Computed values

CuRh2O4 (Fd-3m) by r²SCAN+U => R at λ = 450 nm 30 %, R at λ = 550 nm 24 %, R at λ = 633 nm 26 %, R at λ = 650 nm 25 %
CaRhIrSn2 (P4/nmm) by r²SCAN => ρλ product along the least favorable axis 53.2 ×10⁻¹⁶ Ω m²
Au2SnSb (R-3m) by r²SCAN => G 18.7 GPa, Young modulus 52.3 GPa, Poisson's ratio 0.40, ρ_calc 11.4 g/cm^3, bulk modulus under hydrostatic loading 86.8 GPa, universal elastic anisotropy index 9.7
TlSbO3 (P6322) by r²SCAN+rVV10 => thallium 6s occupation number per atom 1.7, thallium 6s band centre (filled states only, valence band top at zero) -3.20 eV, thallium 6p occupation number per atom 0.7, thallium 6p band centre (filled states only, valence band top at zero) -3.12 eV, antimony 5s occupation number per atom 0.7, antimony 5s band centre (filled states only, valence band top at zero) -8.80 eV
Ta4Cr9 (R-3m) by r²SCAN => formation energy 0.15 eV/atom
CrMnP (P-62m) by r²SCAN => optical dielectric constant (real part, 633 nm) 3.8, imaginary part of the dielectric constant at a wavelength of 633 nm 20
Sc6C2O2N (C2/m) by r²SCAN => G 113 GPa, Young modulus 272 GPa, Poisson's ratio 0.20, ρ_calc 3.95 g/cm^3, bulk modulus under hydrostatic loading 152 GPa, universal elastic anisotropy index 0.10
Li2CeMnCl8 (P2/m) by HSE => theoretical VBM–CBM gap 1.52 eV
Y2Zr4Ga3N3 (C2/c) by r²SCAN => average volume of yttrium atoms by Bader partitioning 15.8 Å3, average volume of zirconium atoms by Bader partitioning 14.3 Å3, average volume of gallium atoms by Bader partitioning 25.1 Å3, average volume of nitrogen atoms by Bader partitioning 13.3 Å3
Cu6MgOF11 (P1) by r²SCAN => μ_O 0.13 μ_B
Pr2Ta2O7Cl2 (C2/m) by r²SCAN => splitting of the top two valence bands 0.13 eV
Pd3S8 (R-3) by r²SCAN => G 21.0 GPa, Young modulus 57.5 GPa, Poisson's ratio 0.37, ρ_calc 4.74 g/cm^3, bulk modulus under hydrostatic loading 75.6 GPa, universal elastic anisotropy index 1.4
Bi2O(SeO4)2 (P-1) by r²SCAN => electron effective mass 2.10 m_0
PtZnIn4 (P4/mmm) by r²SCAN => unscreened Drude plasma energy 6.92 eV, lowest plasmon energy ħω_pl 11.74 eV, −ε_1/ε_2 at 633 nm 0.51, percentage of solar radiation absorbed by an opaque slab 26 %, visible light transmittance of a 10 nm film 15 %, width of the energy range where the principal components of Re ε differ in sign 0.00 eV
cubic BaPbO3 by r²SCAN => imaginary dielectric function ε_2 (interband only) at 0.5 eV 0.36, imaginary dielectric function ε_2 (interband only) at 0.75 eV 2.2, imaginary dielectric function ε_2 (interband only) at 1 eV 2.5, imaginary dielectric function ε_2 (interband only) at 1.25 eV 2.2, imaginary dielectric function ε_2 (interband only) at 1.5 eV 1.9, imaginary dielectric function ε_2 (interband only) at 2 eV 1.9
Rb2CuVBr6 (P-3m1) by HSE => theoretical VBM–CBM gap 1.45 eV